Relaxed structures from a DFT study of a free-standing 2.39 nm thick (110) film of ScAl (Pm-3m); 10 atomic layers

They can include metastable forms, forms that only their symmetry keeps from distorting, and reference structures, such as a clean host or a free molecule. Many lattices were held, and may come from another functional.

A film (10 Al and 10 Sc atoms), relaxed in PBEsol:
20
Lattice="3.3735 0 0 0 4.7708 0 0 0 36.5" pbc="T T F"
Sc 1.689 2.374 7.421
Al 0.002 4.757 7.683
Al 0.001 2.403 9.795
Sc 1.687 0.016 10.073
Sc 1.688 2.394 12.257
Al 0.001 0.007 12.43
Al 3.373 2.391 14.62
Sc 1.685 0.005 14.755
Sc 1.685 2.386 17.012
Al 3.371 0 17.132
Al 3.371 2.38 19.366
Sc 1.685 4.766 19.484
Sc 1.682 2.381 21.743
Al 3.369 4.766 21.875
Al 3.368 2.39 24.069
Sc 1.682 0.003 24.237
Sc 1.68 2.375 26.425
Al 3.366 4.757 26.701
Al 3.366 2.443 28.813
Sc 1.679 0.049 29.077

A film (10 Al and 10 Sc atoms), relaxed in r2SCAN:
20
Lattice="3.3735 0 0 0 4.7708 0 0 0 36.5" pbc="T T F"
Sc 1.687 2.385 7.291
Al 0 0 7.6
Al 0 2.385 9.693
Sc 1.687 0 10.001
Sc 1.687 2.385 12.186
Al 0 0 12.386
Al 0 2.385 14.575
Sc 1.687 0 14.727
Sc 1.687 2.385 16.994
Al 0 0 17.13
Al 0 2.385 19.37
Sc 1.687 0 19.506
Sc 1.687 2.385 21.773
Al 0 0 21.925
Al 0 2.385 24.114
Sc 1.687 0 24.314
Sc 1.687 2.385 26.499
Al 0 0 26.807
Al 0 2.385 28.9
Sc 1.687 0 29.209
